DFT results

crystal, space group, system, method, volume [Å³ per atom]
ordered Cd₀.₆Hg₀.₄Se, #119, -2% uniaxial strain parallel to [100], HSE, 29